PBEsol run on monoclinic GeO8Ti3 (C2/m) finished: lowest ω_opt(Γ) (< 0 if imaginary) = -117.1 cm^-1